First-principles data

ZrNi₃P₂ [C2/m] was studied in r²SCAN, where its ε″ (interband, 3 eV) equals 13 and its ε″ (interband, 5 eV) equals 8.8.
Zr₄RhPt [I422] was studied in r²SCAN, where its ε″ (interband, 3 eV) equals 16 and its ε″ (interband, 5 eV) equals 9.2.
Within r²SCAN, Hf₄AlAsN₂ [P6̄m2] is found to have an ε″ (interband, 3 eV) of 14 and an ε″ (interband, 5 eV) of 7.1.
CsCl-type TiBe was studied in r²SCAN, where its ε″ (interband, 3 eV) equals 20 and its ε″ (interband, 5 eV) equals 5.4.
Rh2PtAl [Cmmm] was studied in r²SCAN, where its ε″ (interband, 3 eV) equals 12 and its ε″ (interband, 5 eV) equals 5.5.
MgZrAu2 [P4/mmm] was studied in r²SCAN, where its ε″ (interband, 0.5 eV) equals 42, its ε″ (interband, 0.75 eV) equals 33, its ε″ (interband, 1 eV) equals 33, its ε″ (interband, 1.25 eV) equals 23, its ε″ (interband, 1.5 eV) equals 13 and its ε″ (interband, 2 eV) equals 11.
Sr₂Pt₄AgIn₃ [P4̄m2] was studied in r²SCAN, where its ε″ (interband, 0.5 eV) equals 79, its ε″ (interband, 0.75 eV) equals 53, its ε″ (interband, 1 eV) equals 39, its ε″ (interband, 1.25 eV) equals 32, its ε″ (interband, 1.5 eV) equals 19 and its ε″ (interband, 2 eV) equals 13.
Ba3CaPt [Pm-3m] was studied in r²SCAN, where its ε″ (interband, 0.5 eV) equals 28, its ε″ (interband, 0.75 eV) equals 30, its ε″ (interband, 1 eV) equals 24, its ε″ (interband, 1.25 eV) equals 27, its ε″ (interband, 1.5 eV) equals 13 and its ε″ (interband, 2 eV) equals 6.0.
NbPd₆Sn [P4/mmm] was studied in r²SCAN, where its ε″ (interband, 0.5 eV) equals 22, its ε″ (interband, 0.75 eV) equals 35, its ε″ (interband, 1 eV) equals 60, its ε″ (interband, 1.25 eV) equals 46, its ε″ (interband, 1.5 eV) equals 42 and its ε″ (interband, 2 eV) equals 35.
Within r²SCAN, Ba₃Ga₂Al₃ [P6₃/mmc] is found to have an ε″ (interband, 0.5 eV) of 23, an ε″ (interband, 0.75 eV) of 31, an ε″ (interband, 1 eV) of 29, an ε″ (interband, 1.25 eV) of 20, an ε″ (interband, 1.5 eV) of 25 and an ε″ (interband, 2 eV) of 21.
Within r²SCAN, V2Al3 [P4/m] is found to have an ε″ (interband, 3 eV) of 13 and an ε″ (interband, 5 eV) of 11.
Within r²SCAN, TaAgAu₂ [R3m] is found to have an ε″ (interband, 3 eV) of 7.7 and an ε″ (interband, 5 eV) of 7.7.
HfCrB2 [Amm2] was studied in r²SCAN, where its ε″ (interband, 0.5 eV) equals 34, its ε″ (interband, 0.75 eV) equals 61, its ε″ (interband, 1 eV) equals 47, its ε″ (interband, 1.25 eV) equals 41, its ε″ (interband, 1.5 eV) equals 36 and its ε″ (interband, 2 eV) equals 22.
Sc₃Ag₂Al₇ [R3̄m] was studied in r²SCAN, where its ε″ (interband, 0.5 eV) equals 43, its ε″ (interband, 0.75 eV) equals 23, its ε″ (interband, 1 eV) equals 28, its ε″ (interband, 1.25 eV) equals 32, its ε″ (interband, 1.5 eV) equals 30 and its ε″ (interband, 2 eV) equals 28.
Within r²SCAN, ZrPt₉Sn₂ [P4/mmm] is found to have an ε″ (interband, 0.5 eV) of 18, an ε″ (interband, 0.75 eV) of 20, an ε″ (interband, 1 eV) of 28, an ε″ (interband, 1.25 eV) of 37, an ε″ (interband, 1.5 eV) of 34 and an ε″ (interband, 2 eV) of 40.
Zn₆InGa₂ [P4/mmm] was studied in r²SCAN, where its ε″ (interband, 0.5 eV) equals 166, its ε″ (interband, 0.75 eV) equals 91, its ε″ (interband, 1 eV) equals 74, its ε″ (interband, 1.25 eV) equals 49, its ε″ (interband, 1.5 eV) equals 31 and its ε″ (interband, 2 eV) equals 21.
La₃NiRh [C2/m] was studied in r²SCAN, where its ε″ (interband, 0.5 eV) equals 69, its ε″ (interband, 0.75 eV) equals 38, its ε″ (interband, 1 eV) equals 32, its ε″ (interband, 1.25 eV) equals 28, its ε″ (interband, 1.5 eV) equals 24 and its ε″ (interband, 2 eV) equals 19.
Within r²SCAN, Ag₇S₅ [C2/m] is found to have an ε″ (interband, 0.5 eV) of 19, an ε″ (interband, 0.75 eV) of 21, an ε″ (interband, 1 eV) of 22, an ε″ (interband, 1.25 eV) of 22, an ε″ (interband, 1.5 eV) of 7.5 and an ε″ (interband, 2 eV) of 2.6.
Within r²SCAN, SrAuAs₂ [Cmcm] is found to have an ε″ (interband, 0.5 eV) of 21, an ε″ (interband, 0.75 eV) of 11, an ε″ (interband, 1 eV) of 8.9, an ε″ (interband, 1.25 eV) of 7.0, an ε″ (interband, 1.5 eV) of 5.3 and an ε″ (interband, 2 eV) of 6.9.
Within r²SCAN, CaPd₂Sn [Pmmn] is found to have an ε″ (interband, 0.5 eV) of 17, an ε″ (interband, 0.75 eV) of 26, an ε″ (interband, 1 eV) of 24, an ε″ (interband, 1.25 eV) of 23, an ε″ (interband, 1.5 eV) of 19 and an ε″ (interband, 2 eV) of 10.
NbSi [P2₁2₁2₁] was studied in r²SCAN, where its ε″ (interband, 0.5 eV) equals 57, its ε″ (interband, 0.75 eV) equals 46, its ε″ (interband, 1 eV) equals 40, its ε″ (interband, 1.25 eV) equals 35, its ε″ (interband, 1.5 eV) equals 31 and its ε″ (interband, 2 eV) equals 23.
Within r²SCAN, Mg₂Pd₃Ag [P3̄m1] is found to have an ε″ (interband, 3 eV) of 7.7 and an ε″ (interband, 5 eV) of 4.0.
Within r²SCAN, Ni₆Sb₂P [P6̄2m] is found to have an ε″ (interband, 3 eV) of 8.8 and an ε″ (interband, 5 eV) of 8.9.
Within r²SCAN, Nd3Zn11 [Immm] is found to have an ε″ (interband, 3 eV) of 14 and an ε″ (interband, 5 eV) of 7.3.
Y₂Pd₁₅Ag₂ [R3̄m] was studied in r²SCAN, where its ε″ (interband, 3 eV) equals 13 and its ε″ (interband, 5 eV) equals 4.9.
Within r²SCAN, Mg2PtCu [Fm-3m] is found to have an ε″ (interband, 3 eV) of 6.2 and an ε″ (interband, 5 eV) of 3.5.
Within r²SCAN, Hf₄GeN₂ [Cmcm] is found to have an ε″ (interband, 0.5 eV) of 38, an ε″ (interband, 0.75 eV) of 40, an ε″ (interband, 1 eV) of 45, an ε″ (interband, 1.25 eV) of 30, an ε″ (interband, 1.5 eV) of 24 and an ε″ (interband, 2 eV) of 19.
HfNTe [Pmmn] was studied in r2SCAN+rVV10, where its ε″ (interband, 3 eV) equals 1.0 and its ε″ (interband, 5 eV) equals 7.0.
ScRuGa [P-62m] was studied in r²SCAN, where its ε″ (interband, 3 eV) equals 20 and its ε″ (interband, 5 eV) equals 8.0.
AgAuZn4 [C2/m] was studied in r²SCAN, where its ε″ (interband, 3 eV) equals 10 and its ε″ (interband, 5 eV) equals 3.0.
La₃P₂Se [Immm] was studied in r2SCAN+rVV10, where its ε″ (interband, 0.5 eV) equals 0.68, its ε″ (interband, 0.75 eV) equals 0.31, its ε″ (interband, 1 eV) equals 0.18, its ε″ (interband, 1.25 eV) equals 0.15, its ε″ (interband, 1.5 eV) equals 0.10 and its ε″ (interband, 2 eV) equals 3.4.
Ta3NbRu2 [Cmmm] was studied in r²SCAN, where its ε″ (interband, 0.5 eV) equals 64, its ε″ (interband, 0.75 eV) equals 51, its ε″ (interband, 1 eV) equals 42, its ε″ (interband, 1.25 eV) equals 41, its ε″ (interband, 1.5 eV) equals 39 and its ε″ (interband, 2 eV) equals 39.